Simulation summary

HSE06-D3(BJ)//r²SCAN+rVV10 predicts that the reaction O-H* + HfCpCl3 → O-Hf(C5H5)Cl2* + HCl (HfCpCl3 = trichloro(cyclopentadienyl)hafnium) on amorphous HfO2 with 6.7 OH per nm² (1.19 nm² cell) (remark: r2SCAN+rVV10 missed its lab check on barriers; from a constrained structure, not a true saddle; one patch of a glass that a learned potential made) has an activation energy from the adsorbed state of 1.14 eV and a TS energy relative to separated reactants of -1.41 eV. ωB97M-V//ωB97X-D3(BJ) predicts that gaseous Ni(dmap)2⁺ (cation of: bis(1-dimethylamino-2-propoxo)nickel) has a spin degeneracy of the electronic ground state of 2. ωB97X-D3(BJ) gives gaseous SiHCl2(CH2CH2CH3) a dipole moment of 2.13 D. r²SCAN predicts that C at the Σ5 symmetric tilt grain boundary on the (310) plane with [001] tilt axis in fcc Ir (one solute per 0.94 nm² of boundary area) (remark: not checked against measurements) has a free-surface segregation energy, ΔE<sub>seg</sub>^FS, relative to interstitial solute in bulk Ir, for the lowest-energy site on either fracture surface (negative = segregation favored) of -2.91 eV. r²SCAN gives cubic zinc-blende AlN with 12.5% of the cations substituted by Ca and 12.5% by Hf (stress-free, Al<sub>36</sub>Ca<sub>6</sub>Hf<sub>6</sub>N<sub>48</sub> SQS supercell, one configuration) (remark: not checked against measurements) a unit-cell edge length a of 4.548 Å. r²SCAN predicts that monoclinic (P21/c) HfO2 with Y on 12.5% of the cation sites and F on 6.25% of the anion sites (stress-free, one quasi-random Hf28Y4O60F4 cell) (remark: not checked against measurements) has an energy above the polar orthorhombic phase (Pca2_1) of -52.8 meV per formula unit. r²SCAN predicts that a Zn atom (bonded to 4 O at 1.89 to 2.09 Å) in a-InGaZnO (In:Ga:Zn = 3:1:2) (pristine, quenched model 1) (remark: such values missed their lab check; a learned potential made the glass) has a QCC C_Q for Zn-67 of 29.2 MHz and a quadrupolar asymmetry of 0.54. ωB97M-V//ωB97X-D3(BJ) gives the gas-phase dissociation pyrrolidine → NC4H8 + H (remark: not checked against measurements) a D_0 of 3.83 eV. HSE gives Ga on Si's site in α-quartz SiO2 in P3221 (charge 0, spin 1/2, about C1 symmetry, nucleus: O with 1 Si at 1.60 Å and 1 Ga at 1.77 Å, 2.79 Å from the atom with the most spin) (remark: HSE06, which gave the structure, may spread the hole too far) an integrated p spin density inside the atomic PAW sphere of 0.038 electrons. r²SCAN predicts that an O atom (bonded to 1 In and 2 Ga; 3.79 Å from the defect) at an O vacancy holding one H (charge -1; as H on metal; the missing O was bonded to 2 In and 1 Zn; nearest metals In at 1.7 Å, In at 2.1 Å, Zn at 2.1 Å, In at 3.4 Å and In at 3.5 Å) in amorphous In-Ga-Zn oxide (In:Ga:Zn = 4:2:3) (remark: such values missed their lab check; a learned potential made the glass; metals trap two of the electrons, and in HSE06 such forms are almost never as stable as charge +1) has a ¹⁷O quadrupolar coupling constant C_Q of 3.82 MHz and a quadrupolar asymmetry of 0.67. PBEsol (partly with r²SCAN force constants) + T-matrix and Boltzmann transport predicts that Ir on C's site in C in Fd-3m (charge +1, no free-carrier scattering, 1e20 defects/cm³) (remark: the same calculation in r2SCAN missed its lab check on dopants that give free carriers; from a small supercell, whose images affect the defect strongly) has a lattice thermal conductivity κ<sub>L</sub> at 300 K in the mass-only approximation for defect scattering of 492 W m-1 K-1 and a phonon thermal conductivity at 300 K with defect-induced force-constant changes but no mass difference of 1030 W m-1 K-1. RPBE//r²SCAN+rVV10 gives the reaction N(surface) + 3 HBr(g) → 3 Br(surface) + NH3(g) on AlN(10-10), bare before modification, with each of 4.3 N per nm² replaced by 3 Br (cell area 0.93 nm²) (remark: not checked against measurements; a rebuilt layer, which a real surface needn't reach) a mean ΔE<sub>rxn</sub> from zero up to this coverage of -2.16 eV and an incremental reaction energy, averaged from 3.2 per nm² up to this coverage of -0.77 eV.